Simulation summary

PBEsol on HSE06 geometries run on c-silicon, interstitial Tc (Tc_i), charge 0, spin 1/2, about D2d symmetry, nucleus: Si with 4 Si at 2.36 Å, 5.93 Å from the atom with the most spin, mean of 8 alike (remark: not a gapped ground state in this method; sensitive to the k-mesh; the isotropic part lacks core polarization) finished: isotropic ²⁹Si hyperfine parameter A_iso = -7.66 MHz, anisotropic ²⁹Si hyperfine constant b (A∥ = a + 2b) = -0.43 MHz
DD-PBE0 on HSE06 geometries run on 3C-silicon carbide, interstitial N (N_i), 3C polytype, charge 0, spin 1/2, about C2v symmetry, nucleus: Si with 1 N at 1.70 Å and 3 C at 1.85 to 1.90 Å, 2.52 Å from the atom with the most spin, mean of 2 alike (remark: the isotropic part lacks core polarization) finished: isotropic ²⁹Si hyperfine parameter A_iso = -77.1 MHz, anisotropic ²⁹Si hyperfine constant b (A∥ = a + 2b) = -4.58 MHz
r2SCAN on HSE06 geometries run on β-silicon nitride in #176, H–C complex (H_i–C_Si), charge 0, spin 1/2, about Cs symmetry, nucleus: Si with 4 N at 1.72 to 1.77 Å, 2.72 Å from the atom with the most spin, mean of 2 alike (remark: this charge is never the stable one; the isotropic part lacks core polarization) finished: isotropic ²⁹Si hyperfine parameter A_iso = -28.3 MHz, anisotropic ²⁹Si hyperfine constant b (A∥ = a + 2b) = -1.90 MHz
r2SCAN on HSE06 geometries run on alpha-quartz SiO2 in P3221, P on Si's site next to interstitial H, charge +1, spin 1/2, about C1 symmetry, nucleus: Si with 4 O at 1.59 to 1.68 Å, 2.83 Å from the atom with the most spin (remark: this charge is never the stable one; the isotropic part lacks core polarization) finished: isotropic ²⁹Si hyperfine parameter A_iso = 3.25 MHz, anisotropic ²⁹Si hyperfine constant b (A∥ = a + 2b) = -0.74 MHz